The band of the symmetric C-H stretch of CH3 bonded to Si (3 modes per cell) at the reacting site before the step O-SiMe3* + SiH(NMe2)3 → O-SiH(NMe2)2* + SiMe3(NMe2) (earlier: SiMe3(NMe2) binds at O-H and loses NMe2 as HNMe2) on α-cristobalite SiO2(101) slab bearing 4.9 single silanols (≡Si-OH) per square nanometer of surface (1.6 nm² surface cell) was studied in r2SCAN+rVV10 (remark: such values missed their lab check in r2SCAN+rVV10), where its intensity-weighted mean harmonic frequency equals 3008 cm^-1, its Morse-corrected vibrational frequency equals 2882 cm^-1 and its harmonic wavenumber ν̃ of the deuterated analogue (D instead of H) equals 2162 cm^-1.